r2SCAN+rVV10 gives a substrate-free HfO2 film with a thickness of 6 cation layers, cut parallel to the (001) plane of the polar Pca21 crystal (4 H2O added per 26 Å² cell on each of the two surfaces, polar c axis, (+) and (−) faces those of the as-cut slab) (remark: not checked against measurements; the film left that phase as it relaxed, and what it became depends on the search; some molecules are loosely bound and turn easily; sensitive to the arrangement of H) an E_vac at the face with positive polarisation charge referenced to E_vac at the face with negative polarisation charge of -0.63 eV.

r2SCAN with HSE06 band edges gives an aluminum interstitial (Al_i) in GaP (dopant-favourable growth limit, μ_Al − μ_Al(elemental) = -0.44 eV) (remark: a lower state may be missing; the defect may not keep this charge in a larger cell; not checked against measurements) a formation energy E_f of the defect with charge -2 for a Fermi level at the top of the valence band of 9.57 eV.

HSE06+rVV10 on r2SCAN+rVV10 geometries gives one V atom on free-standing monolayer 1H-WS2 with two neighbouring S vacancies in the upper face (where it lands from above, in a periodic sheet of 79 atoms) an absolute HOMO level on the vacuum scale, atom side of -5.62 eV and an E_LUMO vs. vacuum level on the side with the atom of -4.15 eV.

TASK on r2SCAN geometries gives ZnO (space group P63mc) doped with 2.6×10²¹ cm⁻³ Nb (6.25% of the Zn sublattice) (without spin-orbit coupling, periodic arrangement of neutral dopant atoms, undoped bulk r2SCAN cell dimensions) (remark: the same calculation in HSE06 missed its lab check; the Fermi level is uncertain) a Fermi energy referenced to the VBM of 3.593 eV and an absorption-edge blueshift of 1.744 eV.

RPBE-D3//r2SCAN+rVV10 gives Mo(NtBu)2(NMe2)2 adsorbed on β-Si3N4(0001) with 6.0 NH2 and 6.0 NH per nm² (coverage 0.67 × 10¹⁴ cm⁻², molecular state) (remark: not checked against measurements) an E_slab+ads − E_slab − E_ads,free of -0.86 eV.

ωB97M-V//ωB97X-D3(BJ) predicts that gaseous Ta(OMe)2 (name: dimethoxotantalum) (remark: a ground state's spin is unsure) has a weight of Ta-centered 6s orbitals in the vertical-ionization hole orbital of 67 %, a weight of Ta-centered 5d orbitals in the vertical-ionization hole orbital of 31 % and an rms radius of the hole orbital for vertical ionization of 1.8 Å.

rev-vdW-DF2 gives the bond scission of adsorbed HCO that gives CH* and O* on rhodium (111) (remark: not checked against measurements) an energy of reaction with all species adsorbed separately of -0.40 eV.

r²SCAN predicts that a Zn atom (bonded to 5 O; to 4 O without the defect; 3.77 Å from the defect) at an O vacancy (charge 0; the missing O was bonded to 2 Ga and 1 Zn; nearest metals Zn at 1.4 Å, Ga at 1.6 Å, Ga at 2.6 Å, Ga at 3.2 Å and Zn at 3.5 Å) in a-InGaZnO4 (cooling rate 3 K/ps) (remark: such values missed their lab check; a learned potential made the glass) has a ⁶⁷Zn NQCC (C_Q) of -23.3 MHz and an electric field gradient asymmetry parameter of 0.61.

ωB97M-V//r2SCAN+rVV10 predicts that the reaction C3H9OSi* + H* → C3H10OSi at a full inhibitor layer of (dimethylamino)trimethylsilane (bound by SiMe3(NMe2) + H* → SiC3H9* + C2H7N; 2.7 per nm²) on amorphous MoO3 with 4.1 OH per nm² (a model of molybdenum's native oxide) (1.46 nm² cell) (remark: r2SCAN+rVV10 missed its lab check on layers' densities and losses; an approximate top, which may be no true saddle; one patch of a glass that a learned potential made) has an activation energy of 1.12 eV.

r2SCAN+rVV10 with HSE06 band edges gives As on Te's site in ZnTe (F-43m) (remark: this method missed its lab check) a maximum stable charge state of 0.00 e and a lowest stable net charge of -1 e.

transition-state theory on ωB97M-V//r2SCAN+rVV10 gives the reaction [C2H3O2]* + Hf(NMe2)4 → NMe2* + [C2H3O2]Hf(NMe2)3* (Hf(NMe2)4 = tetrakis(dimethylamido)hafnium) at a full inhibitor layer of acetic acid (bound by AcOH + OH* → C2H3O2* + H2O; 5.4 per nm²), less one molecule per cell, on OH-terminated amorphous Al2O3 (7.2 OH nm⁻²) (1.11 nm² supercell, gas pressure 10 Pa) (remark: not checked against measurements; one patch of a glass that a learned potential made; the reference layer relaxed to a lower form; the slab has a lower form; with estimated vibrations) an Arrhenius parameter Ea for the rate constant from the adsorbed state at 250 °C of 1.60 eV, a lg(k/s⁻¹) for the reaction starting from the adsorbed state, 250 °C of -2.3 and a log10 of the one-way (forward) rate per site in s⁻¹ at 250 °C, with no reverse reaction of -11.4.

r2SCAN+rVV10 gives wurtzite-structure BeO with 4.17% of its cation sites occupied by Zn (zero stress, one Be46Zn2O48 special quasirandom structure (SQS)) a cell volume normalised by the number of cation sites of 14.01 Å³, a unit-cell c/a ratio of 1.624 and a ⟨u⟩ of 0.3775.

rev-vdW-DF2 gives MeOH adsorbed on Mo(110), with half a layer of O in threefold hollows (2×1) (coverage 0.89 × 10¹⁴ cm⁻², molecular state) (remark: not checked against measurements) an E_slab+ads − E_slab − E_ads,free of -0.86 eV.

G0W0@r2SCAN + r2SCAN relaxation energies predicts that B on Cu's site in cuprite (Cu2O) (remark: spin-orbit coupling matters here, and is left out; the carriers probably lie mostly on the host's atoms; not converged with the cell's size; not checked against measurements) has a (+2/+1) defect level above the top of the valence band of -0.05 eV and a (+1/0) defect level above the top of the valence band of 0.59 eV.

scalar-relativistic MP2 predicts that an isolated pair of neutral Mo and Re atoms (lowest electronic state found, relative to the separate atoms) (remark: not checked against measurements) has a pair interaction energy at an interatomic distance of 0.4 Å of 7220.2 eV, a pair interaction energy at an interatomic distance of 0.45 Å of 5042.0 eV, a pair interaction energy at an interatomic distance of 0.5 Å of 3547.4 eV, a pair interaction energy at an interatomic distance of 0.6 Å of 1883.7 eV, a pair interaction energy at an interatomic distance of 0.7 Å of 1075.8 eV and a pair interaction energy at an interatomic distance of 0.8 Å of 629.6 eV.

r2SCAN+rVV10//rev-vdW-DF2 gives the reaction Al(CH3)3(g) + 1/3 [CuI]3(g) → Cu(s) + Al(CH3)2I(g) + CH3(g) (remark: this method missed its lab check, putting depositions too far uphill) a ΔE_elec of reaction of 0.52 eV, a free energy of reaction, ΔGr, at 200 °C and a partial pressure of 1 bar for each gas of 0.04 eV, a free energy of reaction, ΔGr, at 300 °C and a partial pressure of 1 bar for each gas of -0.05 eV and a free energy of reaction, ΔGr, at 400 °C and a partial pressure of 1 bar for each gas of -0.13 eV.

PBEsol gives rutile TiO2 with 1 Hf for Ti in 8 formula units ((101) film clamped to the lattice of SnO2, space group P1) (remark: not checked against measurements; for one orientation of the dopants) a strain energy referenced to the fully relaxed, stress-free cell of 78.6 meV per formula unit, a mean in-plane stress σ∥ (tension positive) of 8.6 GPa, an in-plane lattice-mismatch strain via basal parameter a (negative if compressive) of 2.98 % and a c-parameter misfit strain imposed on the film plane (+ tensile, − compressive) of 7.89 %.

r2SCAN-D4/SMD//B3LYP-D4 predicts that Si–O bond cleavage in Si(OSiH3)2F-OSiH3 (SiO2 cluster model) by HF with H3PO4 in aqueous solution (explicit solvation by 3 extra waters, 1 molar etchant in preassociated form, associative channel) (remark: this method missed its lab check) has a ΔG‡ at 25 °C (maximum rise in G from the reactants or any prior minimum) of 55.6 kJ/mol and a decadic logarithm of the Eyring–Polanyi rate per bond in s⁻¹ at 25 °C with the pre-formed etchant complex at 1 mol dm⁻³ of 3.0.

r2SCAN+rVV10 gives the reaction Si-O + HF → Si-F + H-O of one molecule with one Si-O bond in fluorinated silicate glass (SiOF) containing 7 at.% F (Si36F8O68 cell) (at the TS for cleavage of one typical Si–O bond (length 1.62 Å, Si–O–Si angle 142°, Si center bound to 4 O, departing O to 2 Si)) (remark: the glass is a bond-switching model) an attacked-Si Bader charge of 3.29 e, a partial charge (Bader) on the leaving O of -1.56 e, a Bader charge of the fluorine from the molecule of -0.80 e and a partial charge (Bader) on the transferred H of 0.69 e.

LAK + Landauer transport gives the Σ3 (111)[1-10] symmetric tilt grain boundary in CsCl-type IrAl (remark: the same calculation in r2SCAN missed its lab check on pure metals' clean boundaries; may not be converged) a RA product of 11.1 fΩ m², a mean electron reflectance of 75.8 % and a Landauer conductance per unit cross-sectional area of 0.06849 ×10¹⁵ S/m².

a collision-limit estimate on PBE0-D3(BJ) with Lindemann falloff gives the gas-phase reaction MoO2F → MoOF + O (remark: not checked against measurements) a log10 of the upper limit to the rate constant in s⁻¹ at 300 °C in 100 Pa of N2 of -39.6.

transition-state theory on HSE06-D3(BJ)//r2SCAN+rVV10 gives the reaction O-H* + Ru(EtCp)(dmpd) → O-Ru(EtCp)* + Hdmpd (Ru(EtCp)(dmpd) = (2,4-dimethylpentadienyl)(ethylcyclopentadienyl)ruthenium) at a full inhibitor layer of (dimethylamino)trimethylsilane (bound by SiMe3(NMe2) + H* → SiC3H9* + C2H7N; 0.7 per nm²) on methylated a-SiO2 slab modeling SiOCH, bearing 2.8 Si-CH3 groups and 1.4 OH groups per nm² (1.45 nm² supercell, gas pressure 10 Pa) (remark: not checked against measurements; one patch of a glass that a learned potential made; the slab may have a lower form; with estimated vibrations) an Arrhenius activation energy of the gaseous product's desorption step, 250 °C of 1.37 eV and a log10[k_des(product) (s⁻¹)] at 250 °C of 6.6.

rev-vdW-DF2//r2SCAN+rVV10 predicts that the reaction Ga* + 3 F* + 2 CH4(g) → Ga vacancy + GaF(CH3)2(g) + 2 HF(g) at a top Ga atom (originally bonded to 5 F) on amorphous GaF3 model (lateral cell area of 1.39 nm²) (remark: r2SCAN+rVV10 missed its lab check on which materials etch; one site of one small amorphous model) has an overall reaction energy per atom removed of 3.93 eV.

HSE06 gives an arsenic-on-zinc substitution (As_Zn) in ZnO (charge +2, spin 1/2, about C3v symmetry, nucleus: As with 4 O at 1.79 to 1.86 Å, part of the defect and with the most spin) (remark: this charge is never the stable one) a quadrupole coupling constant e²qQ/h of ⁷⁵As of -20.5 MHz, an asymmetry parameter η of 0.00, a spin density integrated over the atom's Voronoi cell of 0.218 electrons, a Ns↑ − Ns↓ in the atom's PAW sphere of 0.191 electrons and a site-projected net spin of p character (PAW sphere) of -0.016 electrons.

transition-state theory on optB88-vdW//r2SCAN+rVV10 predicts that the reaction [C2H3O2]* + MoOF4 → F* + [C2H3O2]MoOF3* at a full inhibitor layer of acetic acid (bound by AcOH → C2H3O2* + ½ H2; 7.4 per nm²) on bare W(110) surface (1.48 nm² supercell, gas pressure 10 Pa) (remark: not checked against measurements; a higher saddle may lie on the way; each molecule is taken to wait as the bound ion; from a constrained structure, not a true saddle; the adsorbed precursor is ionized, so this holds only at about one per cell; with estimated vibrations) has a lg(k/s⁻¹) for the reaction starting from the adsorbed state, 400 °C of -7.7.

a collision-limit estimate on CCSD(T)//PBE0-D3(BJ) with Lindemann falloff predicts that the gas-phase reaction SiI(CH3)3 → SiI(CH3)2 + CH3 (remark: not checked against measurements) has a log10 of the upper limit to the rate constant in s⁻¹ at 300 °C in 100 Pa of N2 of -15.4.

r2SCAN+rVV10 gives the reaction Si-H* + SiCl4 → Si-SiCl3* + HCl (ligand exchange on a hydrogen-ended surface) on Si(111), with one H on each top Si atom (1.15 nm² cell) (remark: not checked against measurements) an adsorption energy prior to reaction (negative values indicate binding) of -0.27 eV, a final-state energy with the by-product desorbed, referenced to the isolated reactants of 0.56 eV, a reaction energy from separated reactants to separated products at the most favorable site found of 0.50 eV, an energy of the adsorbed products relative to the separated reactants, prior to desorption of 0.36 eV and a desorption energy of the gaseous byproduct of 0.20 eV.

PBE0-D3(BJ)//ωB97X-D3(BJ) gives the gas-phase ion-pair formation e⁻ + HfCl3(Me-amd) → HfCl2(Me-amd)⁺ + Cl⁻ + e⁻ (Me-amd: N,N'-dimethylacetamidinato) (remark: not checked against measurements) a thermochemical threshold at 0 K of 7.04 eV.

transition-state theory on HSE06-D3(BJ)//r2SCAN+rVV10 gives the reaction GeH4 → GeH3* + H* on Si0.5Ge0.5(100)(2×1) at 1 ML Cl coverage (one Cl on each dimer atom) (1.22 nm² supercell, gas pressure 10 Pa) (remark: r2SCAN+rVV10 missed its lab check on sticking probabilities; one random arrangement of the alloy; with estimated vibrations) a lg(k/s⁻¹) for the reaction starting from the adsorbed state, 250 °C of -5.8.

LC-ωPBE-D3(BJ)/SMD//B3LYP-D4 gives the oxidation of the Ga–As bond in the GaAs cluster model GaCl2(H2O)-AsH2 by Br2 in aqueous solution (3 additional explicit water molecules, 1 M etchant, stepwise oxidation) (remark: this method missed its lab check; no saddle was found, so a constrained structure stands in for it; includes the metal's uptake of water; the metal may hold too few waters) a Gibbs free energy of TS3 (As–Br bond formation with H transfer) relative to the separated reactants at 25 °C of -97.7 kJ/mol.

one-shot HSE06 on r2SCAN+rVV10 orbitals and geometries gives the 5-cation-layer α-Ga2O3(11-20) slab (corundum, R-3c) in vacuum (indices defined for lattice constants 5.0, 5.0, 13.4 Å, nothing adsorbed) (remark: not checked against measurements; the k-mesh can miss a band edge) an electron affinity from the bulk CBM, averaged over both surfaces of 4.59 eV.

optB88-vdW//rev-vdW-DF2 gives the reaction C2H4* → CH2CH* + H* on Si-terminated hexagonal MoSi2(10-11) (remark: the same calculation in rev-vdW-DF2 missed its lab check) an Ea from the adsorbed reactant of 0.80 eV and an ETS − E(gas-phase reactant) of -0.58 eV.